Computed values

Calculations on an O atom (bonded to 2 In, 1 Ga and 1 Zn; 2.80 Å from the defect) at interstitial H (charge -1; as H on metal; nearest metals In at 1.9 Å, In at 1.9 Å, Ga at 2.8 Å, Ga at 2.8 Å and Zn at 3.2 Å) in InGaZnO4 (amorphous) with r²SCAN (remark: not checked against measurements; a learned potential made the glass; usually not the lowest form at this charge; includes a lasting rearrangement of the glass; without the cell's charged background, about 0.2 eV higher per unit of positive charge; with the core hole its sign may differ) yield an initial-state O 1s core-level binding energy shift relative to the O average in the defect-free film of 0.16 eV and an O 1s binding energy shift without final-state effects, relative to the same atom in the absence of the defect of -0.22 eV. Calculations on the gas-phase complex formed by MoOCl4 and Si(OH)(CH3)(OSiH3)2 before they react to give MoO(OSi(CH3)(OSiH3)2)Cl3 with loss of HCl (singlet; second reactant: a molecular model of a silanol beside a methyl; surface modeled: a low-k organosilicate) with ωB97X-D3(BJ) yield a Mo–Cl distance (bond broken in the reaction) of 2.30 Å, a bond order (Mayer) of the Mo–Cl bond broken on going from reactants to products of 1.04, a H–O distance (bond broken in the reaction) of 0.97 Å, a bond order (Mayer) of the H–O bond broken on going from reactants to products of 0.89, a d(Mo–O) for the bond formed by the reaction of 2.39 Å and a Mayer bond index of the Mo-O bond that the reaction creates of 0.21. Calculations on a Si atom (bonded to 1 O at 1.64 Å and 3 Si at 2.38 to 2.47 Å; 1.3 Å from the defect's centre; 0.2 Å into the Si from the Si/SiO2 interface at the channel's lower face) at an O vacancy (charge 0; 0.9 Å into the amorphous SiO2 from the Si/SiO2 interface at the channel's lower face) in a stack of film of HfO2 on SiO2-covered Si(001) with HSE06 (remark: one small model of the interface) yield a silicon partial atomic charge (IAO scheme, ground state) of 0.48 e. With r²SCAN, we obtain for wurtzite GaN with 4.17% Li and 4.17% Nb on the cation sublattice (zero stress, single Ga44Li2Nb2N48 SQS, monodomain state) (remark: not checked against measurements) a stress-form piezoelectric constant (e33) of 0.80 C/m², a stress-form piezoelectric constant (e31) of -0.38 C/m², a stress-form piezoelectric constant (e15) of -0.25 C/m² and a piezoelectric stress constant e31,f of a clamped thin film of -0.59 C/m².